Calculated properties

transition-state theory on rev-vdW-DF2//r2SCAN+rVV10 predicts that HfI4 adsorbed on a full inhibitor layer of ethanol (bound by EtOH + OH* → C2H5O* + H2O; 5.9 per nm²), less one molecule per cell, on amorphous HfO2 with 6.7 OH per nm² (1.19 nm² cell, gas at 10 Pa) (remark: not checked against measurements; one patch of a glass that a learned potential made; with estimated vibrations) has a log10(θ) at adsorption-desorption equilibrium for the intact molecule, 250 °C, reactions ignored of -8.4.